optB86b-vdW run on HfH2Br2 (space group #115) finished: formation energy from the elements = -0.82 eV atom⁻¹
HSE06 with spin-orbit coupling run on AgTaS3 (space group Cmcm) finished: HSE06 band gap including spin–orbit coupling = 0.31 eV, signed inversion gap at the HSE06 level (positive if normal, negative if inverted) = 0.73 eV, topologically nontrivial band gap calculated with HSE06 = 0.00 eV
r2SCAN, of the electrons alone, at long wavelengths run on KLiBe2F6 (space group #88) finished: optical refractive index = 1.334, double refraction = 0.004
DFT-r2SCAN run on LaAu2Ge2 (space group #139) finished: D_calc = 10.75 g/cm3, formation energy ΔE_cp relative to the most competing phases = -17 meV per atom, cohesive energy (E_coh) = 4.35 eV atom⁻¹, DOS(E_F) = 0.27 per eV per atom
DFT-HSE06 run on KNa2NbO4 (space group #121) finished: calculated band gap = 5.87 eV
optB86b-vdW run on Sn3O4 (space group C2/m) finished: net magnetic moment μ = 0.00 Bohr magnetons per atom
DFT-r2SCAN run on Lu2PS (space group #123) finished: resistivity ρ at 300 K = 15.1 μΩ-cm
r2SCAN+rVV10 run on CaPbTi2O6 (space group #146) finished: cell volume per atom = 11.8 A^3/atom